r2SCAN gives CaMnO2 in Pmmm, #47 (3/3 SL) a mean distance from Mn to its 6 nearest neighbours of 2.271 Å.